DFT results

Zr3S3Se2Te (P3m1), under biaxial strain of -0.8% in the (0001) plane by GFN1-xTB (tight binding) => density of states N(E) averaged over approximately EF ± 0.2 eV 0.541 states/eV per atom
gamma-Cu9In4 by OFR2 => density of states N(E) averaged over approximately EF ± 0.4 eV 0.192 states/eV per atom
Ga4NP3 (P3m1) by r2SCAN meta-GGA => mean atomic volume 18.0 Å3/atom
Al3InS4F4 (P3m1) by DFT-LDA => direction-averaged hole mass mh (harmonic mean) 2.071 m_0
SrCd2Sn2 (P21/m), on the lattice of SrZn2Sn2 by DFT (PBEsol) => Debye temperature from elastic constants 215.4 K
LuBiK2F8 (P4/mmm) by r2SCAN meta-GGA (remark: doubtful: it includes the strain energy of another functional's geometry) => E_form -3.33 eV per atom
Na4MgSi2Se6 (C2), -2% uniaxial strain along [100] by MS1 (remark: doubtful) => direction-averaged hole mass mh (harmonic mean) 1.541 m_0
PAt3 (R-3), under biaxial strain of +1.5% in the (0001) plane by rev-vdW-DF2 (remark: doubtful) => conduction-band effective mass 0.31 m_0
Hf2MoC2N (Imm2) by PET-MAD-S 1.6 (machine-learned potential) => B0 254 GPa
Cd3Be3S2Se4 (P3m1) by SevenNet-0 (machine-learned potential) => modulus of rigidity (Hill average) 19.46 GPa, Hill Young's modulus EH 52.71 GPa, stiffness matrix element C11 80.89 GPa, stiffness matrix element C12 44.86 GPa, stiffness matrix element C13 45.08 GPa, stiffness matrix element C33 118.1 GPa
Pb2CdSn3S6 (C2/m), under uniaxial strain of -3% in the [100] direction, other dimensions fixed by DFT (PBEsol) => E(ε) − E(0) 9.534 meV/atom, uniaxial stress (tension positive) -4.424 GPa
Ta2Mo5 (C2/m) by r²SCAN-L => density of states N(E) averaged over approximately EF ± 0.2 eV 0.495 states/eV per atom
hexagonal GeSb4Te7 (P-3m1) by rev-vdW-DF2 => mean atomic volume 31.6 Å3/atom
C2Cl4N3P (Cmcm), at a pressure of 4 GPa by HSE06+D3(BJ) => lowest zone-center optical phonon frequency (negative if imaginary) 44.57 1/cm
Zr5IrGa2 (I4/mmm) by MACE-MPA-0 (machine-learned potential) => modulus of rigidity (Hill average) 31.93 GPa, Hill Young's modulus EH 88.40 GPa, stiffness matrix element C11 179.7 GPa, stiffness matrix element C12 107.5 GPa, stiffness matrix element C13 108.2 GPa, stiffness matrix element C33 145.4 GPa
C32H26P2O4 (P-1) by r²SCAN+D3(BJ) => E_form -0.17 eV per atom
1T-TiS2 (P-3m1) by rev-vdW-DF2 => density of states N(E) averaged over approximately EF ± 0.2 eV 0.177 states/eV per atom, mean Fermi speed 2.941 10⁵ m/s, modulus of rigidity (Hill average) 31.31 GPa, Hill Young's modulus EH 75.11 GPa, stiffness matrix element C11 143.3 GPa, stiffness matrix element C12 28.58 GPa
GaAl7P2As6 (Pm), +2% biaxial strain in the (100) plane by M06-2X => calculated smallest direct gap 4.002 eV
KCO2H (Cmcm) by mBJ => median energy of optical transitions 16.73 eV
ZrPt2SSe5 (P3m1) by r²SCAN+rVV10 => calculated density 7.519 g/cm^3, average nearest-neighbor distance ⟨dNN⟩ 2.550 Å, unit cell dimension a 3.712 Å, c 16.81 Å, mean bond length between the Zr site and its 6 nearest neighbours 2.679 Å
Sr2CaB2Se6 (C2/m) by r2SCAN meta-GGA => E_form -1.27 eV per atom
MnCuS2 (R-3m) by r2SCAN meta-GGA (remark: doubtful: it relaxed to a cell whose proportions differ from the given one's by over 8%) => E_form -0.61 eV per atom
CO2 (Cmce) by r²SCAN+rVV10 => lowest zone-center optical phonon frequency (negative if imaginary) 65.92 1/cm
stannite Cu2ZnGeS4, +1% uniaxial strain parallel to [001] by HSE06 hybrid DFT => calculated smallest direct gap 1.786 eV, median energy of optical transitions 6.880 eV, E(ε) − E(0) 0.385 meV/atom, uniaxial stress (tension positive) 0.654 GPa [observed: unstrained Cu2ZnGeS4 (stannite, I-42m): band gap 2.25 eV (300 K, direct)]
SnTe2 (P63mc), under biaxial strain of -3% in the (0001) plane by r²SCAN+rVV10 => density of states N(E) averaged over approximately EF ± 0.2 eV 0.347 states/eV per atom, average in-plane normal stress (+ tensile, − compressive) -2.068 GPa
ordered Cu2CdSi0.5Ge0.5S4 (Amm2) by r2SCAN meta-GGA => mean atomic volume 19.4 Å3/atom
Rb2NiPbO4 (P2/m) by HSE06 hybrid DFT => calculated band gap 2.47 eV
TiTe3 (P4/mmm), under biaxial strain of +1% in the (110) plane by DFT (PBEsol) => unit cell dimension a 4.276 Å, c 6.113 Å, calculated density 6.400 g/cm^3, average nearest-neighbor distance ⟨dNN⟩ 3.005 Å, d_min(Te–first shell) 3.005 Å, distance from Te to its farthest first-shell neighbor 3.057 Å
Ru2Al3 (I4/mmm), at a pressure of 5 GPa by HSE06 hybrid DFT => calculated band gap 0.00 eV
NbMoNi2Co4 (Cmmm), on the lattice of NbMoIr2Co4 by r2SCAN meta-GGA => density of states N(E) averaged over approximately EF ± 0.2 eV 0.874 states/eV per atom, near-EF spin polarization 18.27 %, max. atomic spin moment ms 0.817 Bohr magnetons
InB3P3As (Cm), at 4 GPa by DFT-LDA => density of states N(E) averaged over approximately EF ± 0.2 eV 0.059 states/eV per atom
ScTi3Bi2P2 (P3m1) by PET-MAD-S 1.6 (machine-learned potential) => E_form -0.97 eV per atom